{"formula": "Pb(N3)Br", "sg": "Pnma", "xc": "r2SCAN meta-GGA", "elastic constant (C44) [GPa]": 20.1, "elastic constant (C55) [GPa]": 23.8, "elastic constant (C66) [GPa]": 23.4}